Bi1 Sb1 Te3 (space group P2/m), Ba incorporated on the Sb sublattice, ordered alloy | r2SCAN+rVV10 | QTAIM charge of the Ba atom with the defect in the -1 charge state 1.33 e